DFT results

We ran r²SCAN+rVV10 on YTeF (P-6m2) and found that its formation energy per atom is -2.90 eV per atom.
We ran r²SCAN+rVV10 on Ac₃AuSe₇Si (No. 173) and found that its V/N is 27.6 Å^3/atom.
We ran r²SCAN on CNbTa (No. 62) and found that its bulk modulus K is 257 GPa.
We ran r²SCAN+rVV10 on NbO₅V (No. 31) and found that its formation energy per atom is -2.68 eV per atom.
We ran r²SCANh on Cu₁₂GeS₁₂Si₅Te₁₂Zn₆ (No. 5) and found that its V/N is 22.0 Å^3/atom.
We ran r²SCAN on a helium interstitial (Heᵢ) in double perovskite Ba₂InO₆Sb (remark: in a cell of 20 atoms) and found that its binding energy of an extra helium atom to the host lattice is -1.64 eV and its relaxation volume of one He interstitial is 5.5 Å³.
We ran PBEsol on the (201) surface of NaCu4Cd7 (P4/mbm) and found that its E_vac − EF is 3.74 eV.
We ran PBEsol, with faces that a learned potential relaxed and DFT didn't on spinel Li₂MgO₈Ti₃ and found that its formation energy of a 5 nm nanoparticle from MLIP-relaxed slabs (no DFT relaxation) is -2.803 eV per atom.